Simulation summary

We ran r2SCAN+rVV10 with HSE06 band edges on the LaAlO$_3$ (11−20) (rhombohedral perovskite structure)–Ru (0001) interface and found that its φ$_{Bn}$ is 1.79 eV. When P63/mmc V2GaC(0001) on F-43m BeS(110) is calculated with r2SCAN+rVV10 (remark: this method failed a lab check: work of separation), the W$_{sep}$ is 2.14 J m-2. We ran r2SCAN+rVV10 on a film of RbHgF$_3$ (110) [Pm-3m] on RbCaF$_3$ (110) [Pm-3m], coincidence cell 2 and found that its W$_{sep}$ is 1.08 J m-2, its minimum distance across the interface d$_{min}$ is 2.22 angstrom and its interface dipole barrier is 0.204 eV. We ran r2SCAN+rVV10 with HSE06 band edges on Y$_2$S$_3$ (10-1) [P2$_1$/m] on top of Rb$_2$S$_3$ (110) [Cmc2$_1$] and found that its VBM of Y$_2$S$_3$ relative to Rb$_2$S$_3$ is -0.466 eV and its CBM of Y$_2$S$_3$ relative to Rb$_2$S$_3$ is -0.519 eV. We ran r2SCAN+rVV10 with HSE06 band edges on GdNbO$_4$ (010) [C2/c] on top of Si (110) [Fd-3m], coincidence cell 2 (remark: 4f levels left out) and found that its VBM of GdNbO$_4$ relative to Si is -3.86 eV and its CBM of GdNbO$_4$ relative to Si is 0.212 eV. When Pm-3m LaPb3(110) on Pnma Ca3AsN(100) is calculated with r2SCAN+rVV10 with HSE06 band edges (remark: this method failed a lab check: a barrier's change between two metals on one substrate), the φ$_{Bn}$ is 0.960 eV and the φ$_{Bp}$ is 0.671 eV. We ran r2SCAN+rVV10 with HSE06 band edges on Fm-3m Cu(111) on C2/c SrGeO3(10-1) (remark: this method failed a lab check: a barrier's change between two metals on one substrate) and found that its φ$_{Bn}$ is 1.16 eV and its φ$_{Bp}$ is 4.11 eV. We ran r2SCAN+rVV10 on a film of SrSi$_6$N$_8$ (100) [Imm2] on Li$_2$Te (110) [Fm-3m], coincidence cell 2 and found that its W$_{sep}$ is 1.39 J m-2, its minimum distance across the interface d$_{min}$ is 1.95 angstrom and its interface dipole barrier is -0.139 eV. When a film of NbIr (100) [P4/mmm] on Cu$_2$GeSe$_3$ (010) [Cc] is calculated with r2SCAN+rVV10, the minimum distance across the interface d$_{min}$ is 2.56 angstrom and the interface dipole barrier is -1.09 eV. We ran r2SCAN+rVV10 on a film of SrTl (110) [Pm-3m] on Te$_3$SeO$_8$ (001) [P-1] and found that its minimum distance across the interface d$_{min}$ is 2.39 angstrom and its interface dipole barrier is -0.707 eV. We ran r2SCAN+rVV10 with HSE06 band edges on a TiN (100) [Fm-3m]/Sb$_2$TeSe$_2$ (0001) [R3m] stack (remark: this method failed a lab check: a barrier's change between two metals on one substrate) and found that its φ$_{Bp}$ is 0.845 eV. When a film of TiC (100) [Fm-3m] on AlAs (110) [F-43m] is calculated with r2SCAN+rVV10, the minimum distance across the interface d$_{min}$ is 1.95 angstrom and the interface dipole barrier is 0.282 eV. When a Mo$_3$Ga (110) [Pm-3n]/CuAlSe$_2$ (101) [I-42d] stack is calculated with r2SCAN+rVV10 with HSE06 band edges (remark: this method failed a lab check: a barrier's change between two metals on one substrate), the φ$_{Bn}$ is 1.13 eV and the φ$_{Bp}$ is 1.18 eV. We ran r2SCAN+rVV10 with HSE06 band edges on C2/m BaBiO3(10-1) on R-3m RbErS2(10-14), fit 2 (remark: 4f levels left out) and found that its VBM of BaBiO$_3$ relative to RbErS$_2$ is 0.143 eV and its CBM of BaBiO$_3$ relative to RbErS$_2$ is -2.43 eV. When R-3m Bi2Te2S(0001) on R-3c Al2O3(0001) is calculated with r2SCAN+rVV10 with HSE06 band edges, the VBM of Bi$_2$Te$_2$S relative to Al$_2$O$_3$ is 1.74 eV and the CBM of Bi$_2$Te$_2$S relative to Al$_2$O$_3$ is -6.22 eV. When LaRhO$_3$ (110) [Pnma] on top of WSe$_2$ (0001) [P6$_3$/mmc] is calculated with r2SCAN+rVV10 with HSE06 band edges, the VBM of LaRhO$_3$ relative to WSe$_2$ is 0.130 eV and the CBM of LaRhO$_3$ relative to WSe$_2$ is 0.860 eV. When F-43m ErNiSb(110) on Imma MgB7(011) is calculated with r2SCAN+rVV10 with HSE06 band edges (remark: 4f levels left out), the VBM of ErNiSb relative to MgB$_7$ is 0.762 eV and the CBM of ErNiSb relative to MgB$_7$ is -0.994 eV. We ran r2SCAN+rVV10 on a film of Bi$_2$GeTe$_4$ (0001) [R-3m] on GeS (100) [Pnma] and found that its W$_{sep}$ is 0.324 J m-2, its minimum distance across the interface d$_{min}$ is 3.72 angstrom and its interface dipole barrier is 0.0206 eV. We ran r2SCAN+rVV10 with HSE06 band edges on BeF$_2$ (10-10) [P3$_1$21] on top of Ba$_4$As$_2$O (101) [I4/mmm] and found that its VBM of BeF$_2$ relative to Ba$_4$As$_2$O is -8.42 eV and its CBM of BeF$_2$ relative to Ba$_4$As$_2$O is 1.51 eV. When BeSe (110) [F-43m] on top of ZnRh$_2$O$_4$ (110) [Fd-3m] is calculated with r2SCAN+rVV10 with HSE06 band edges, the VBM of BeSe relative to ZnRh$_2$O$_4$ is 0.799 eV and the CBM of BeSe relative to ZnRh$_2$O$_4$ is 1.20 eV. When KNO$_3$ (11-20) [R3m] on top of AgAlTe$_2$ (101) [I-42d] is calculated with r2SCAN+rVV10 with HSE06 band edges, the VBM of KNO$_3$ relative to AgAlTe$_2$ is -3.48 eV and the CBM of KNO$_3$ relative to AgAlTe$_2$ is -0.385 eV. We ran r2SCAN+rVV10 with HSE06 band edges on F-43m CdS(110) on Pnma SnSe(100) and found that its VBM of CdS relative to SnSe is -1.45 eV and its CBM of CdS relative to SnSe is -0.319 eV. We ran r2SCAN+rVV10 on a film of PbS (100) [Fm-3m] on P (010) [Cmce] and found that its W$_{sep}$ is 0.419 J m-2, its minimum distance across the interface d$_{min}$ is 3.34 angstrom and its interface dipole barrier is -0.152 eV. We ran r2SCAN+rVV10 on a film of ZrGeO$_4$ (001) [I4$_1$/a] on BaSe (100) [Fm-3m] and found that its W$_{sep}$ is 0.619 J m-2, its minimum distance across the interface d$_{min}$ is 2.79 angstrom and its interface dipole barrier is 1.27 eV. When the GaAs/Ga$_{0.5625}$In$_{0.4375}$P interface on a (001) GaAs substrate is calculated with HSE06+SOC, the CBM of Ga0.5625In0.4375P relative to GaAs is 0.191 eV, the VBM of GaAs relative to Ga0.5625In0.4375P is 0.460 eV, the calculated bandgap of GaAs is 1.30 eV and the calculated bandgap of Ga0.5625In0.4375P is 1.95 eV. When SrGeSe$_2$ (Pmc2$_1$) is calculated with hybrid DFT (HSE06), the calculated minimum direct band gap is 1.21 eV and the calculated band gap with SOC is 1.09 eV. When bilayer CoSb2O3Br2 is calculated with r2SCAN+rVV10, the work of separation W$_{sep}$ is 0.254 J m-2, the interfacial shear stiffness is 10.5 GPa/nm and the interlayer gap measured between outermost atom centers is 2.05 angstrom. We ran r2SCAN+rVV10 on a film of Ti$_5$Si$_3$ (0001) [P6$_3$/mcm] on LiPd (0001) [P-6m2] and found that its W$_{sep}$ is 3.86 J m-2, its minimum distance across the interface d$_{min}$ is 2.43 angstrom and its V$_{CPD}$ is -2.43 eV. When the Si/Ge$_{0.59375}$Si$_{0.40625}$ interface on a (001) Si$_{0.6875}$Ge$_{0.3125}$ substrate is calculated with HSE06+SOC, the CBM of Ge0.59375Si0.40625 relative to Si is 0.407 eV, the VBM of Si relative to Ge0.59375Si0.40625 is -0.461 eV, the calculated bandgap of Si is 0.918 eV and the calculated bandgap of Ge0.59375Si0.40625 is 0.864 eV. When the β-Ga1.5In0.5O3/β-Ga1.75In0.25O3 interface on a (−201) β-Ga1.5In0.5O3 substrate is calculated with a dielectric-dependent hybrid+SOC (remark: this method failed a lab check: barrier for holes), the VBM of β-Ga1.5In0.5O3 relative to β-Ga1.75In0.25O3 is 0.119 eV. When CuInSe$_2$ (110) [I-42d] on top of CuGaSe$_2$ (110) [I-42d] is calculated with r2SCAN+rVV10 with HSE06 band edges, the VBM of CuInSe$_2$ relative to CuGaSe$_2$ is 0.0641 eV and the CBM of CuInSe$_2$ relative to CuGaSe$_2$ is -0.558 eV. When a film of HfGe$_2$ (010) [Cmcm] on AlGaN$_2$ (100) [Pmc2$_1$] [wurtzite (11-20)] is calculated with r2SCAN+rVV10, the minimum distance across the interface d$_{min}$ is 2.13 angstrom and the interface dipole barrier is 0.719 eV.